Simulation summary

## RbPbI3 [R-3c]
PBEsol results
lowest optical phonon frequency at Γ (imaginary shown as negative): -29.26 1/cm

## C4H6Cl10Si4 [P-1], at 8 GPa
HSE06+D3(BJ) results
lowest optical phonon frequency at Γ (imaginary shown as negative): 89.12 1/cm

## calcium thioaluminate [I422, no. 97]
MACE-MPA-0 (machine-learned potential) results
lowest optical phonon frequency at Γ (imaginary shown as negative): 71.50 1/cm

## AuCoMgTa [P4mm, no. 99]
PET-OMat-S (machine-learned potential) results
lowest optical phonon frequency at Γ (imaginary shown as negative): 74.16 1/cm

## XeF2 [I4/mmm], at 8 GPa
MACE-MPA-0+D3(BJ) (machine-learned potential) results
lowest optical phonon frequency at Γ (imaginary shown as negative): 203.1 1/cm

## AlMo₂Rh [P4/mmm, no. 123]
MACE-MPA-0 (machine-learned potential) results
lowest optical phonon frequency at Γ (imaginary shown as negative): 131.6 1/cm

## ordered HgSe₀.₁₂₅Te₀.₈₇₅ [Pmm2, no. 25]
PBEsol results
lowest optical phonon frequency at Γ (imaginary shown as negative): 16.42 1/cm

## IrTa₇ [Pm-3, no. 200]
PBEsol results
lowest optical phonon frequency at Γ (imaginary shown as negative): 101.5 1/cm

## Ag₂Al₂CaMg [P-3m1, no. 164]
SevenNet-0 (machine-learned potential) results
remark: doubtful: it relaxed to a cell whose proportions differ from the given one's by over 8%
lowest optical phonon frequency at Γ (imaginary shown as negative): 54.74 1/cm

## AsCNb₃ [Cmcm, no. 63]
PET-OMAD-S (machine-learned potential) results
lowest optical phonon frequency at Γ (imaginary shown as negative): 89.52 1/cm

## Mg₄S₂SeTe [P3m1, no. 156], +2% biaxial (0001) strain at constant perpendicular cell length
PBEsol results
lowest optical phonon frequency at Γ (imaginary shown as negative): 38.39 1/cm
mean high-frequency relative permittivity: 4.764
orientationally averaged refractive index in the long-wavelength limit: 2.183

## layered lithium chromite, uniaxially strained by +1.6% along [0001]
PBEsol results
remark: not the ground state
lowest optical phonon frequency at Γ (imaginary shown as negative): 214.2 1/cm